{"compound": "Zr₂Ir₃In₂", "space_group": "R3̄m", "system": "neutral Va(Ir) defect (11-fold site), cell size N_atoms = 28", "method": "HSE", "N(E) within ~0.4 eV of EF [states/eV per atom]": 0.244}
{"compound": "Sc₆Al₂CO", "space_group": "Fm3̄m", "method": "LDA", "N(E) within ~0.4 eV of EF [states/eV per atom]": 0.465}
{"compound": "La2Au4Ga3Al", "space_group": "C222", "system": "Zn substituting for Au (site 2 of 3), 1 in 12", "method": "HISS", "N(E) within ~0.4 eV of EF [states/eV per atom]": 0.371}
{"compound": "Ti₂Pt₃", "space_group": "Fmmm", "method": "r²SCAN", "N(E) within ~0.4 eV of EF [states/eV per atom]": 0.653}
{"compound": "Sr₂Au₄Zn₃Ga", "space_group": "C222", "method": "AM05", "N(E) within ~0.4 eV of EF [states/eV per atom]": 0.407}
{"compound": "Ca₄MgAg", "space_group": "P4/mmm", "system": "Au(Ag) defect, substituted fraction x = 1/4", "method": "rev-vdW-DF2", "N(E) within ~0.4 eV of EF [states/eV per atom]": 0.861}
{"compound": "LaV2Si2C", "space_group": "P4/mmm", "system": "Al substituting for Si, 1 in 8", "method": "r²SCAN", "N(E) within ~0.4 eV of EF [states/eV per atom]": 0.596}
{"compound": "RuCoRh", "space_group": "Pmm2", "method": "optPBE-vdW", "N(E) within ~0.4 eV of EF [states/eV per atom]": 1.352, "spin polarization near the Fermi level [%]": -8.83, "largest atomic spin magnetic moment [Bohr magnetons]": 1.233}